Calculated properties

DFT-PBEsol predicts that wurtzite AlP(11-20) surface (space group P6_3mc, No. 186) (t_film = 3.9 Å) has an avg. NN distance rNN of 2.297 Å, a geometric slab thickness excluding atomic radii of 2.281 Å and a shortest interatomic distance of 2.297 Å.
PBE+D3(BJ) predicts that a nanosheet of YCI (space group C2/m, No. 12) (1 layer thick) has an avg. NN distance rNN of 2.246 Å, a separation of the outermost nuclei along the surface normal of 6.957 Å, a cell length a of 3.857 Å and a lattice parameter b of 7.200 Å.
DFT-PBEsol gives alpha-PbO2-type GeO2(100) surface (space group Pbcn, No. 60) (t_film = 6.5 Å) an avg. NN distance rNN of 1.838 Å, a geometric slab thickness excluding atomic radii of 6.351 Å and a shortest interatomic distance of 1.786 Å.
DFT-PBE predicts that wurtzite BeTe(11-20) surface (space group P6_3mc, No. 186) (t_film = 12.0 Å) has an avg. NN distance rNN of 2.410 Å, a geometric slab thickness excluding atomic radii of 10.25 Å and a shortest interatomic distance of 2.362 Å.
DFT-PBE predicts that a (11-20) film of CoAg (about 8 Å thick ({110} on the underlying cubic axes), with Rh for the outermost Ag) has an avg. NN distance rNN of 2.503 Å, a separation of the outermost nuclei along the surface normal of 6.694 Å and a nearest-neighbor distance between a substituted site and the rest of the film of 2.642 Å.
DFT-PBEsol predicts that the (110) facet of orthorhombic tridymite (SiO2) (space group C222_1, No. 20) (t_film = 4.4 Å) has an avg. NN distance rNN of 1.633 Å, a geometric slab thickness excluding atomic radii of 2.270 Å and a shortest interatomic distance of 1.613 Å.
DFT-PBE predicts that the (11-20) surface of Hg2ZnS2Se (space group P3m1) (6.2 Å film) has an avg. NN distance rNN of 2.448 Å, a geometric slab thickness excluding atomic radii of 4.794 Å and a shortest interatomic distance of 2.310 Å.
DFT-PBEsol gives the (100) surface of Ti5C2N3 (space group C2/m) (10.1 Å film) an avg. NN distance rNN of 2.011 Å, a geometric slab thickness excluding atomic radii of 9.378 Å and a shortest interatomic distance of 1.938 Å.